DFT results

crystal  space group  system  theory  result
CuNa₂RbO₂  I4/mmm  -  AM05  lowest optical-branch frequency at the BZ center (negative for an imaginary mode) 44.94 cm-1
Bi₂LaO₄Br  P4/mmm  -  MACE-MPA-0 (machine-learned potential)  lowest optical-branch frequency at the BZ center (negative for an imaginary mode) 33.47 cm-1
SrCa2F6  P-31m  -  DFT (PBEsol)  lowest optical-branch frequency at the BZ center (negative for an imaginary mode) 71.72 cm-1; average ε∞ 2.121; directionally averaged long-wavelength refractive index 1.456; Δn (ne − no) -0.040
Rb3BAs2  C2/c  +3.6% shear strain between [001] and [010]  DFT (PBEsol)  lowest optical-branch frequency at the BZ center (negative for an imaginary mode) 42.66 cm-1; average ε∞ 4.782; directionally averaged long-wavelength refractive index 2.187
CdCuI₃  C2/m  -  rVV10  lowest optical-branch frequency at the BZ center (negative for an imaginary mode) 26.09 cm-1
Cu₂SrSiS₃Se  P1  under biaxial strain of +0.8% in the (001) plane  DFT (PBEsol)  lowest optical-branch frequency at the BZ center (negative for an imaginary mode) 35.69 cm-1; average ε∞ 7.046; directionally averaged long-wavelength refractive index 2.654
wurtzite boron phosphide  P6₃mc  uniaxial strain ε = -1.6% along [112̄0]  GFN1-xTB (tight binding)  lowest optical-branch frequency at the BZ center (negative for an imaginary mode) 191.3 cm-1
NaIn2GaI4  P2/m  +0.75% uniaxial strain along [001]  DFT (PBEsol)  lowest optical-branch frequency at the BZ center (negative for an imaginary mode) 22.50 cm-1